Calculated properties

| Formula | Functional | Remark | Result |
|---|---|---|---|
| non-crystalline germanium-tellurium-selenium (15 at.% Ge, 18 at.% Te and 67 at.% Se) | r2SCAN+rVV10 | a learned potential made the glass | harmonic heat capacity (100 K) 0.207 J/(g K); harmonic heat capacity (150 K) 0.243 J/(g K); harmonic heat capacity (200 K) 0.260 J/(g K); harmonic heat capacity (250 K) 0.269 J/(g K); harmonic heat capacity (300 K) 0.274 J/(g K); harmonic heat capacity (400 K) 0.280 J/(g K) |
| non-crystalline germanium-antimony-sulfur (19 at.% Ge, 49 at.% Sb and 32 at.% S) | r2SCAN+rVV10 | a learned potential made the glass | harmonic heat capacity (500 K) 0.291 J/(g K); harmonic heat capacity (600 K) 0.293 J/(g K) |